Simulation summary

At the HSE06 level, ordered Sc2In0.5Ga0.5N (P-6m2, No. 187) shows a density of states within about 0.4 eV of the Fermi energy of 0.405 states/eV per atom. At the r2SCAN level, the neutral point defect V_Cd (site 1 of 2) in ordered Mg0.2Cd0.4Zn0.4Se (R3m, No. 160) (40-atom cell) shows an average nearest-neighbor outward relaxation at the defect site of -0.201 angstrom and a largest displacement magnitude among host-lattice atoms of 0.216 angstrom.